{"compound": "C_Te/V_Te complex (vacancy on the opposite side of the layer) in free-standing monolayer 2H-MoTe2", "method": "HSE06", "remark": "such values missed their lab check", "transition level above valence band (+1/0) [eV]": -0.04, "transition level below conduction band (+1/0) [eV]": 1.60, "transition level relative to the vacuum level (+1/0) [eV]": -5.25, "transition level above valence band (0/-1) [eV]": 1.16, "transition level below conduction band (0/-1) [eV]": 0.41, "transition level relative to the vacuum level (0/-1) [eV]": -4.06}